DFT results

A (11-20)-oriented surface of Be<sub>3</sub>ZnS<sub>2</sub>Te<sub>2</sub> (space group R3m, no. 160) (film 5.8 angstroms in thickness) was studied in r2SCAN meta-GGA, where its IP equals 5.86 eV.
Sn2PbSi (space group P21/m) was studied in r2SCAN meta-GGA, where its ΔH<sub>f</sub> equals 0.18 eV atom⁻¹.
LaY (space group P3m1) was studied in DFT (PBE), where its density of states within about 0.4 eV of the Fermi energy equals 1.572 states/eV per atom.
Within DFT (PBEsol), an ultrathin sheet of Ta<sub>4</sub>Se<sub>5</sub>S<sub>3</sub> is found to have a work function of 5.59 eV.
Within DFT (PBE), a (010)-oriented surface of Si<sub>2</sub>CGe (space group Cm, no. 8) (film 5.2 angstroms in thickness) is found to have a specific surface energy of 1.11 J m-2.
Within DFT (PBEsol), a (10-10)-oriented surface of IrCuAl<sub>2</sub> (space group P6<sub>3</sub>mc, no. 186) (film 10.8 angstroms in thickness) is found to have a specific surface energy of 2.17 J m-2.
Within PBE+D3(BJ), tellurium at the selenium position (Te<sub>Se</sub>) in TaMoS<sub>2</sub>Se<sub>2</sub> (space group P-6m2, no. 187) (1 of 8 replaced) is found to have an a-axis length of 3.300 angstrom, a length of lattice vector c of 12.36 angstrom, a mean dopant-site bond length (CN = 3) of 2.696 angstrom and a change in average atomic volume of 1.314 %.
Experiment gives SrHfO3 (Pnma) a formation enthalpy of -426.26 kcal/mol (298 K). strontium hafnium oxide (SrHfO<sub>3</sub>) (space group P4/mbm, no. 127) was studied in optB88-vdW (remark: doubtful: it includes the strain energy of another functional's geometry), where its ΔH<sub>f</sub> equals -3.74 eV atom⁻¹.
Within DFT (PBE), Sc<sub>3</sub>Ga<sub>2</sub>AlN<sub>6</sub> (space group Cm, no. 8) is found to have an a-axis length of 11.75 angstrom, a unit-cell parameter b of 3.375 angstrom and a length of lattice vector c of 7.824 angstrom.
Within optB88-vdW, a (11-20)-oriented surface of GaAlBi<sub>2</sub> (space group P3m1, no. 156) (film 6.7 angstroms in thickness) is found to have a CBM depth below vacuum of 4.24 eV.
Nb<sub>2</sub>AsP (space group Cm, no. 8) was studied in DFT (PBE), where its wavenumber of the lowest-lying optical phonon at the Brillouin zone centre (negative if imaginary) equals 138.1 1/cm.
Zr<sub>2</sub>SnGeO<sub>8</sub> (space group I-42m, no. 121) was studied in revPBE, where its volume equals 11.6 A^3/atom.
Within r2SCAN meta-GGA, gallium at the cadmium position (Ga<sub>Cd</sub>) in Li<sub>2</sub>AuCd (space group Fm-3m, no. 225) (1 of 8 replaced) is found to have a density of states within about 0.4 eV of the Fermi energy of 0.284 states/eV per atom.
When Sn (I41/amd) is measured, the work function is 4.4 eV ((100) face). A (100)-oriented surface of elemental tin (Sn) (space group Imma, no. 74) (film 5.8 angstroms in thickness) was studied in AM05, where its work function equals 3.93 eV.
Neutral tin on the silicon site (Sn<sub>Si</sub>) (site 1 of 5) in SnSi<sub>5</sub>C<sub>6</sub> (space group P3m1, no. 156) (48-atom simulation cell, with respect to the elemental phases) was studied in DFT (PBEsol), where its formation energy E<sub>f</sub> equals 2.59 eV.
Within DFT-LDA, ThCr2Si2-type BaRh<sub>2</sub>As<sub>2</sub> is found to have a volume of 20.4 A^3/atom.
Within DFT-LDA, a (110)-oriented surface of sphalerite-type cadmium(II) telluride (film 11.7 angstroms in thickness) (remark: doubtful: it includes the strain energy of another functional's geometry) is found to have a specific surface energy of 0.34 J m-2.
Within DFT (PBEsol), aluminum at the silicon position (Al<sub>Si</sub>) (8-fold site) in CsEuSi<sub>4</sub> (space group Pmmm, no. 47) (1 of 16 replaced) is found to have a substitution energy E<sub>sub</sub> of 0.61 eV.
Within DFT (PBE), antimony at the lead position (Sb<sub>Pb</sub>) in Pb<sub>2</sub>HfTiO<sub>6</sub> (space group P4mm, no. 99) (1 of 8 replaced) is found to have an a-axis length of 5.694 angstrom, a length of lattice vector c of 4.342 angstrom, a mean dopant-site bond length (CN = 4) of 2.164 angstrom and a change in average atomic volume of 0.290 %.
Within DFT (PBEsol), fcc copper is found to have a density of states within about 0.4 eV of the Fermi energy of 0.285 states/eV per atom.
TeSe<sub>3</sub> (space group Cmmm, no. 65) was studied in PET-OMat-S (machine-learned potential), where its mixing energy relative to Te and Se in the Cmmm structure equals -31.86 meV per atom.
Within MACE-MPA-0 (machine-learned potential), a neutral C vacancy in Re2C (space group P63/mmc) (24-atom cell, C-rich) is found to have a formation energy E<sub>f</sub> of 0.74 eV.
rocksalt strontium monosulfide (space group Fm-3m, no. 225) was studied in DFT (PBE), where its polycrystalline longitudinal elastic wave velocity v<sub>l</sub> equals 5.076 km s⁻¹, its speed of sound (shear waves, polycrystal) equals 3.008 km s⁻¹ and its elastic Debye temperature θ<sub>D</sub> equals 327.2 K.
Experiment gives bulk SiO2 (phase not stated) a band gap of 9.0 eV (300 K). A (110)-oriented surface of orthorhombic tridymite (silicon(IV) oxide) (space group C222<sub>1</sub>, no. 20) (film 4.4 angstroms in thickness) was studied in PBE+D4, where its calculated electronic band gap equals 6.00 eV.
The (100) surface of ZnSnO3 (space group C2/m) (6.3 Å film) was studied in DFT (PBE), where its ⟨d<sub>NN</sub>⟩ equals 1.979 angstrom, its height difference between the highest and lowest nuclei in the film equals 4.352 angstrom and its shortest interatomic distance d<sub>min</sub> equals 1.949 angstrom.
Within HSE06@PBE, a sheet of Pb4SSe2Te (space group Cm) (2 layers) is found to have a calculated minimum direct band gap of 1.296 eV.
Within DFT (PBEsol), a (101)-oriented surface of vanadium diantimonide (VSb<sub>2</sub>) (space group I4/mcm, no. 140) (film 10.5 angstroms in thickness) is found to have a ⟨d<sub>NN</sub>⟩ of 2.648 angstrom, a height difference between the highest and lowest nuclei in the film of 9.230 angstrom and a shortest interatomic distance d<sub>min</sub> of 2.474 angstrom.
Within DFT (PBE), Al3In5Ga2As4Sb6 (space group Pm) is found to have a calculated electronic band gap of 0.00 eV.
A (100)-oriented surface of Pd<sub>2</sub>InAs (space group Pmn2<sub>1</sub>, no. 31) (film 7.1 angstroms in thickness) was studied in r2SCAN meta-GGA, where its work function equals 4.61 eV.
Arsenic at the selenium position (As<sub>Se</sub>) (site 4 of 4) in Hf<sub>2</sub>ZrS<sub>2</sub>Se<sub>4</sub> (space group Cm, no. 8) (1 of 12 replaced) was studied in optB88-vdW (remark: doubtful: it includes the strain energy of another functional's geometry), where its substitution energy E<sub>sub</sub> equals 2.11 eV.
Within DFT (PBEsol), Rb2Al2As2O7 (space group Imm2) is found to have a ΔH<sub>f</sub> of -2.17 eV atom⁻¹.
Gallium at the germanium position (Ga<sub>Ge</sub>) in cadmium metagermanate (CdGeO<sub>3</sub>) (space group R-3c, no. 167) (1 of 8 replaced) was studied in PET-OMat-S (machine-learned potential), where its substitution energy E<sub>sub</sub> equals 0.20 eV.